Computed values

| Crystal | Space group | System | Theory | Remark | net μ_spin per cell [μ_B] | Highest spin moment of any atom [μ_B] |
|---|---|---|---|---|---|---|
| defect chalcopyrite Ga2HgSe4 | - | antimony at the selenium position, 1 in 20 | r²SCAN | - | 1 | 0.241 |
| SrCaSi | Pnma | As substituting for Si, 25% As | r²SCAN | doubtful | 0.008 | 0.000 |
| AlCu3In2O6 | #164 | neutral antisite copper on the aluminum sublattice, 48-atom cell | GGA-PBEsol | doubtful: the moment doesn't fit the electron count, so bands are partly filled on this k-mesh | 1.696 | 0.641 |
| ζ-Nb2O5 | - | neutral oxygen vacancy (next to 2 Nb), 28-atom cell | PW91 | - | 1.993 | 0.494 |